Calculations on Tl6OSe2 [C2/m, monoclinic] with r2SCAN+rVV10 yield a mean Bader basin volume (Tl) of 29.1 Å³, a mean Bader basin volume (O) of 14.5 Å³ and a mean Bader basin volume (Se) of 30.9 Å³. With r2SCAN+rVV10, we obtain for Ca2SeBr2 [P-3m1, trigonal] a mean Bader basin volume (Ca) of 13.7 Å³, a mean Bader basin volume (Se) of 38.0 Å³ and a mean Bader basin volume (Br) of 40.6 Å³.